DFT results

compound, space group, case, theory, formation enthalpy [eV/atom], measured
BaSb2O6, P-31m, -, GGA-PBE, -1.86, -
CsVOF3, Pbam, -, r²SCAN+U, -3.01, -
Sr2ThS3, P63/mmc, -, r²SCAN+rVV10, -2.28, -
B6P, R-3m, -, r²SCAN+rVV10, -0.33, "formation enthalpy = -129.7 kJ/mol (298 K, from white phosphorus; uncertainty up to 25 kcal/mol; assumed Debye temperature used, vapour equilibrium)"
KCu2O2, Cmcm, -, r²SCAN, -0.97, -
TaMn6Ir6, I4/mmm, -, r²SCAN, -0.46, -
zircon GdVO4, -, -, r²SCAN+U, -3.18, -
Mg3AlBN4, P2/m, -, GGA-PBE, -0.97, -
MgRuAs, P4/nmm, -, r²SCAN, -0.46, -
LiAlSeCl2, Cc, -, r²SCAN+rVV10, -1.65, -
CaAl2Se4, R-3m, -, HSEsol, -1.27, -
fcc Nd, Fm-3m, no spin, GGA-PBE, 0.01, -
Mg3MnTe4, Pnma, -, r²SCAN+rVV10, -0.88, -
CsTiF5, Fmm2, -, GGA-PBE, -3.30, -
Li2TcCl6, R-3, -, r²SCAN+rVV10, -1.56, -
CsNaFe2O4, Pma2, -, r²SCAN, -1.75, -
Li4Fe6O11, C2, -, r²SCAN, -1.83, -
LiScO2, R-3m, -, r²SCAN, -3.20, -
SrU2S4, I-42d, -, GGA-PBE, -1.57, -
Sr2N, R-3m, -, r²SCAN+rVV10, -0.72, -
Cs2HgSn, P-62m, -, r²SCAN, -0.24, -
Th3ZrSb5, P63/mcm, -, r²SCAN+rVV10, -1.00, -
K3AuCl2, I4/mmm, -, r²SCAN+rVV10, -1.56, -
Hf3Ni2Sn3, Amm2, -, GGA-PBE, -0.44, -
Cs2PbSnF6, Fm-3m, -, r²SCAN, -2.64, -
Cs2FeO(AsO4), C2221, -, r²SCAN+U, -1.80, -
Cs2LiAlF6, Fm-3m, -, r²SCAN, -3.38, -
KMn2Cr2O8, Cm, -, r²SCAN, -2.21, -
BeCr2S4, Fd-3m, -, r²SCAN, -1.10, -
AgMgF5, C2/c, -, r²SCAN, -2.29, -
CsTaTe3, P63mc, -, r²SCAN, -0.75, -
LiB6, Cmmm, -, GGA-PBE, -0.17, -